Calculated properties

crystal	method	remark	surface binding energy of the adsorbate, Eb (negative if bound) [eV]	formation energy (gas-phase reference states: NH3, CH4, H2O, H2) [eV]
NCCHO adsorbed on Cu(111)	RPBE//rev-vdW-DF2	the same calculation in rev-vdW-DF2 missed its lab check	0.27	6.20